ordered Hf0.25Zr0.5Ti0.25O2 (No. 111) by HSE06 (remark: doubtful: it includes the strain energy of another functional's geometry) => alloy formation enthalpy from the P-43m parent compounds Zr3TiO8 and Hf3TiO8 0.537 meV atom⁻¹